Calculated properties

baddeleyite-type hafnium oxide, substitutional Tc impurity at the Hf site, defect charge of +3 by DFT-r2SCAN -> O Bader charge (mean of 2 atoms, 1.8 Å from defect centre) -0.96 e, O Bader charge (mean of 2 atoms, 1.9 Å from defect centre) -1.08 e, Bader charge on a single O atom at 2.0 Å from the defect centre -1.12 e, Bader charge on a single O atom at 2.2 Å from the defect centre -1.22 e, Bader charge on a single O atom at 2.3 Å from the defect centre -1.26 e, Hf Bader charge (mean of 2 atoms, 3.4 Å from defect centre) 2.66 e